Calculated properties

compound & case & method & average Born effective charge of Sr [e] & average Born effective charge of Zr [e] & average Born effective charge of O [e] \\
\hline
polar Pca2₁ phase of ZrO2 with 3.12 cat.% Sr and compensating vacancies on 1.56% of O sites & (001) film, in-plane biaxial strain +1%, a single quasi-random Zr31SrO63 configuration & r2SCAN+rVV10 & 2.64 & 5.34 & -2.67 \\